| crystal | case | method | remark | isotropic part of the 1H hyperfine tensor at the atom with the largest spin, charge state 0 [MHz] |
|---|---|---|---|---|
| H interstitial near the amorphous ZrO2/amorphous Al2O3 interface | 4.7 Å inside a-Al2O3 from interface 2, coordinated by 1 O (q = +1) or 2 Al (q = -1) | HSE06 hybrid DFT | one site in one model; this method missed its lab check | 1001.1 |
| H interstitial near the interface of SiO2 on both c-plane faces of 4H-SiC (model no. 3) | 4.7 Å into the 4H-SiC from interface 2, the C face, (000-1), of 4H-SiC against SiO2, bonded to 1 C at charge +1, bonded to 3 Si at charge -1 | HSE06 hybrid DFT | one site in one model; this method missed its lab check | 1059.0 |